DFT results

We ran r2SCAN on a Se–vacancy defect pair (Se_P–V_In) in indium phosphide (charge -2, atom: P with 3 In at 2.52 to 2.53 Å, 2.2 Å from the defect) and found that its Bader charge of P (ground state) is -0.66 e and its change in the Bader charge of P (from the perfect crystal) is 0.16 e.
When a vacancy of Ga next to a vacancy of P in zinc-blende GaP [F-43m] (charge 0, atom: P with 3 Ga at 2.31 to 2.33 Å, 2.1 Å from the defect) is calculated with r2SCAN, the Bader charge of P (ground state) is -0.68 e and the change in the Bader charge of P (from the perfect crystal) is 0.12 e.